| crystal | symmetry | system | functional | remark | result |
|---|---|---|---|---|---|
| Sr<sub>2</sub>H<sub>2</sub>BrI | P4mm | Te at the Br position, 1 in every 4 substituted | PBEsol+SOC | doubtful: the moment doesn't fit the electron count, so bands are partly filled on this k-mesh | net spin magnetic moment per cell 0.790 μB; maximum site-projected spin moment 0.264 μB; maximum magnitude of the site-projected orbital moment 0.030 μB |
| Ti<sub>3</sub>Sn | Pmmn | - | BEEF-vdW | - | DOS near E<sub>F</sub> (about ±0.4 eV) 1.185 states/eV per atom |
| V<sub>2</sub>Cr<sub>2</sub>GaSe<sub>8</sub> | Imm2 | (1 1 0) surface, film thickness 15.1 Å | vdW-DF-C09 | - | vacuum work function 5.02 eV |
| Ga<sub>4</sub>Al<sub>2</sub>PAs<sub>5</sub> | Pm | - | r²SCAN | - | lattice parameter a 5.627 angstrom; cell parameter along the b axis 3.987 angstrom; lattice constant c 11.96 angstrom |
| Sr<sub>3</sub>CoPtO<sub>6</sub> | R-3c | Al at the Co position, 1 in every 4 substituted | HSE | doubtful: the result may have an error that comes from the set-up or the analysis | theoretical largest gap near E<sub>F</sub> 1.080 eV |
| CsK<sub>3</sub>Ag<sub>4</sub>F<sub>12</sub> | P422 | - | LAK | doubtful: it includes the strain energy of another functional's geometry | mixing energy relative to CsAgF<sub>3</sub> and KAgF<sub>3</sub> in the I4/mcm structure 0.840 meV/atom |
| 1T-TiSSe | - | freestanding sheet, 1L | r2SCAN+D3(BJ) | - | DOS near E<sub>F</sub> (about ±0.2 eV) 0.227 states/eV per atom |
| Ti<sub>4</sub>Co<sub>5</sub>Ag | P4/mmm | (1 1 0) surface, film thickness 4.2 Å | GGA-PBEsol | - | DOS near E<sub>F</sub> (about ±0.2 eV) 0.993 states/eV per atom |